Calculated properties

Task: estimate the r2SCAN meta-GGA result for the recoil ejection of Br from the surface of initially bare Ge(100), with buckled dimers (p(2×2)), then modified (added HBr: 4.7 per nm²) (kick along the outward normal to the Br atom, which has 1 Br-Ge bond to the surface and is outermost, 1.28 nm² cell at 0 K).
Answer: length of its Br-Ge bond to the surface (before the kick) 2.33 Å and Bader charge of the kicked Br (before the kick) -0.43 e